Computed values

| compound | symmetry | system | theory | remark | ⁹¹Zr nuclear quadrupole coupling constant (NQCC) [MHz] |
|---|---|---|---|---|---|
| monoclinic O$_{2}$Zr | P2$_{1}$/c, monoclinic | vacancy–silicon complex (V$_\text{O}$–Si$_\text{Zr}$), charge +1, spin 1/2, on the O site with 3 Zr at a mean 2.09 Å, about C1 symmetry, nucleus: Zr with 6 O at 2.04 to 2.35 Å, 3.82 Å from the atom with the most spin | r²SCAN on HSE06 geometries | not checked against measurements; this charge is never the stable one | -59.8 |
| HfZrO4 | Pc | W on Hf's site next to a vacancy of Zr, polar orthorhombic phase, Hf and Zr in alternate (001) planes, charge -3, spin 1/2, about C1 symmetry, nucleus: Zr with 7 O at 2.03 to 2.26 Å, 3.75 Å from the atom with the most spin | r²SCAN on HSE06 geometries | not checked against measurements; the sign means little, as η is near 1 | 31.7 |